{"compound": "monoclinic Sr2Ti2SnO8", "space_group": "C2/m, no. 12", "method": "HSE", "calculated density [g/cm^3]": 4.769, "average nearest-neighbor distance [Å]": 2.026, "cell parameter a [Å]": 11.80, "lattice parameter b [Å]": 6.153, "c [Å]": 5.308, "β angle of the conventional unit cell [degrees]": 110.7}
{"compound": "rhombohedral MgCdMn2Te4", "space_group": "R3m, no. 160", "method": "HSE", "remark": "not the ground state", "calculated density [g/cm^3]": 4.656, "average nearest-neighbor distance [Å]": 2.789, "cell parameter a [Å]": 4.579, "c [Å]": 44.62, "mean bond length between the Cd site and its 4 nearest neighbours [Å]": 2.830}
{"compound": "orthorhombic CoVO4", "space_group": "Cmmm, no. 65", "method": "r²SCAN", "calculated density [g/cm^3]": 5.299, "average nearest-neighbor distance [Å]": 1.871, "cell parameter a [Å]": 6.167, "lattice parameter b [Å]": 6.247, "c [Å]": 2.829, "mean bond length between the Co site and its 6 nearest neighbours [Å]": 1.872}
{"compound": "UFe6Ge6", "space_group": "P6/mmm", "method": "GGA-PBEsol", "calculated density [g/cm^3]": 9.630, "average nearest-neighbor distance [Å]": 2.491, "cell parameter a [Å]": 5.006, "c [Å]": 8.016, "mean bond length between the Fe site and its 10 nearest neighbours [Å]": 2.513}